Simulation summary

r2SCAN+rVV10 gives hexagonal KZnAs (P63/mmc) a n(K 3p) per atom summed over filled states of 6.0, a band center ε_3p − E_VBM of occupied K states of -14.46 eV, a n(Zn 3d) per atom summed over filled states of 10, a band center ε_3d − E_VBM of occupied Zn states of -7.15 eV, a n(As 4s) per atom summed over filled states of 1.8 and a band center ε_4s − E_VBM of occupied As states of -10.50 eV.
DFT (r2SCAN) gives tetragonal Ta2NiRu5B2 (P4/mbm) a n(Ta 5d) per atom summed over filled states of 3.7, a normalized first moment of the occupied Ta 5d projected density of states about EF of -3.26 eV, a n(Ni 3d) per atom summed over filled states of 8.6, a normalized first moment of the occupied Ni 3d projected density of states about EF of -2.25 eV, a n(Ru 4d) per atom summed over filled states of 7.2 and a normalized first moment of the occupied Ru 4d projected density of states about EF of -3.25 eV.
r2SCAN+rVV10 predicts that C12H8CoN2O6 (C2/c) has a n(N 2p) per atom summed over filled states of 2.2, a band center ε_2p − E_VBM of occupied N states of -7.70 eV, a n(H 1s) per atom summed over filled states of 0.6, a band center ε_1s − E_VBM of occupied H states of -7.24 eV, a n(Co 3d) per atom summed over filled states of 7.2 and a band center ε_3d − E_VBM of occupied Co states of -1.72 eV.
DFT (r2SCAN) gives MgCo2Al9 (P6/mmm) a n(Co 3d) per atom summed over filled states of 8.2, a normalized first moment of the occupied Co 3d projected density of states about EF of -1.98 eV, a n(Al 3p) per atom summed over filled states of 2.2 and a normalized first moment of the occupied Al 3p projected density of states about EF of -3.63 eV.